Computed values

compound  space group  system  functional  remark  ballistic Landauer conductance normalised to wire cross-sectional area (axial current, 300 K) [×10¹⁵ S/m²]
Rh (elemental rhodium)  Fm-3m, no. 225  free-standing 0.43 nm diameter [111] nanowire, 7 atoms per repeat, in a competing spin state with moments of up to 1.38 μB that sum to 9.28 μB  RPBE on rescaled r2SCAN geometries  not checked against measurements; functionals differ widely on its moments; another spin state competes  1.36